DFT results

HfZr₂TiS₆O₂ (space group No. 5) by SevenNet-l3i5 (machine-learned potential) (remark: doubtful: the cell and its end members may not have kept one structure) -> energy of mixing from HfZr2TiO8 and HfZr2TiS8 in the C222 structure 189.4 meV/atom
HfZr₂TiS₄O₄ (space group No. 5) by LDA (remark: doubtful: it includes the strain energy of another functional's geometry) -> energy of mixing from HfZr2TiO8 and HfZr2TiS8 in the C222 structure 204.7 meV/atom